DFT results

optPBE-vdW predicts that Ti substituting for Hf in Hf2Zr7 (space group P-62m) (1 in 6) has a substitution energy E_sub of 0.1 eV.
PET-OMat-S (machine-learned potential) predicts that Cd replacing vanadium in MoNbV2S8 (space group Imm2) (1 out of 4) (remark: doubtful: it includes the strain energy of another functional's geometry) has a substitution energy E_sub of 4.0 eV.
r²SCAN+D3(BJ)-ATM predicts that Na substituting for Ca in CaAl2O4 (space group P21/m) (1 in 4) has a substitution energy E_sub of 5.2 eV.
HSE06 gives W replacing Hf in tetragonal HfO2 (1 out of 16) (remark: doubtful: two programs disagree under PBEsol) a substitution energy E_sub of 6.2 eV.
PBEsol predicts that Cd replacing Al in Sn3AlLa4 (space group Pmm2) (1 out of 4) has a substitution energy E_sub of 0.3 eV.
HSE06 predicts that Sn replacing As in GaPt5As (space group P4/mmm) (1 out of 4) has a substitution energy E_sub of 0.3 eV.
PBEsol predicts that Au replacing Ni (site 2 of 3) in Ni6Pd (space group I4/mmm) (1 out of 30) has a substitution energy E_sub of 0.4 eV.
PBEsol gives P substituting for S (6-fold site) in Nb6SnS8 (space group P-3) (1 in 16) a substitution energy E_sub of 0.5 eV.
TM gives Fe replacing Pt in PtNbSi (space group Pnma) (1 out of 8) (remark: doubtful: it includes the strain energy of another functional's geometry) a substitution energy E_sub of 0.3 eV.
BEEF-vdW gives Cd replacing Cu in GaCuPt2Sr (space group I-4m2) (1 out of 5) (remark: doubtful: it includes the strain energy of another functional's geometry) a substitution energy E_sub of -0.1 eV.
HSE06 gives Sb replacing Ge (next to 4 Ge) in GeSi2 (space group P-3m1) (1 out of 16) (remark: doubtful: it includes the strain energy of another functional's geometry) a substitution energy E_sub of 1.2 eV.
MACE-MPA-0+D3(BJ) (machine-learned potential) predicts that Br replacing Se in SnHf2S5Se (space group P3m1) (1 out of 4) has a substitution energy E_sub of -0.6 eV.
r²SCAN+D3(BJ) gives In substituting for Ag (site 1 of 2) in Ag3PS4 (space group Pmn21) (1 in 12) (remark: doubtful: it relaxed to a cell whose proportions differ from the given one's by over 8%) a substitution energy E_sub of 0.1 eV.
HSE06 predicts that Se substituting for Te in PdTeI (space group P42/mmc) (1 in 8) (remark: doubtful: the cells may differ in a second way, such as a distortion that only some of them made, so their differences needn't come from the stated change) has a substitution energy E_sub of 0.1 eV.
PBEsol predicts that Ir substituting for Zn in stannite Cu2ZnSiTe4 (space group I-42m) (1 in 4) (remark: doubtful) has a substitution energy E_sub of 1.9 eV.
PBEsol predicts that W replacing Nb in Rh6MnNb (space group P4/mmm) (1 out of 4) has a substitution energy E_sub of 0.8 eV.
PBEsol predicts that P replacing O (1-fold site) in TiBi2O5 (space group Cmc21) (1 out of 20) has a substitution energy E_sub of 5.5 eV.
r²SCAN+SOC predicts that W replacing Nb in Au3NbZr4 (space group P4/mmm) (1 out of 4) (remark: doubtful: it includes the strain energy of another functional's geometry) has a substitution energy E_sub of 0.1 eV.
HSE06 gives Ir replacing Si in C54 TiSi2 (space group Fddd) (1 out of 24) a substitution energy E_sub of 1.0 eV.
r2SCAN predicts that Cr substituting for Sn (site 2 of 3) in Sn3GeS3Se5 (space group P3m1) (1 in 12) (remark: doubtful: it includes the strain energy of another functional's geometry) has a substitution energy E_sub of -0.3 eV.
rVV10 gives Ir substituting for Hg in HgO (space group P3221) (1 in 12) a substitution energy E_sub of 1.6 eV.
r²SCAN+rVV10 predicts that Pb replacing Tl in TlKI2 (space group R-3m) (1 out of 7) has a substitution energy E_sub of 1.8 eV.
LDA predicts that Pt replacing Au in auricupride (Cu3Au) (1 out of 8) (remark: doubtful: it includes the strain energy of another functional's geometry) has a substitution energy E_sub of -0.6 eV.
r2SCAN gives Al replacing As in ZnPd7As2Te2 (space group I4/mmm) (1 out of 4) a substitution energy E_sub of 0.3 eV.
PBEsol predicts that Li replacing Au in GaAuPt6 (space group P4/mmm) (1 out of 4) has a substitution energy E_sub of -1.6 eV.
PET-OMat-S (machine-learned potential) predicts that Pb replacing Zr (site 2 of 2) in Zr2HfSrN4 (space group R3m) (1 out of 8) has a substitution energy E_sub of 6.6 eV.
r2SCAN gives La replacing Sr in NiPtSr2O6 (space group R-3) (1 out of 6) (remark: doubtful: the cell isn't fully relaxed) a substitution energy E_sub of -3.7 eV.
r²SCAN+SOC predicts that Ga replacing Si in Pd2Si (space group Fm-3m) (1 out of 8) has a substitution energy E_sub of 0.1 eV.
HSE06 predicts that B replacing O in eta-Cu2Ti4O (1 out of 4) has a substitution energy E_sub of 4.8 eV.
PBEsol predicts that Pb replacing Ga in Ga2Ti3O (space group P4132) (1 out of 8) has a substitution energy E_sub of 2.2 eV.
HSE06 gives Co replacing Ru in Ir3Ru (space group P63/mmc) (1 out of 6) (remark: doubtful: it includes the strain energy of another functional's geometry) a substitution energy E_sub of -0.6 eV.
r2SCAN predicts that Se replacing Te (site 1 of 2) in PtY6Te3S2 (space group C2/m) (1 out of 12) has a substitution energy E_sub of -0.8 eV.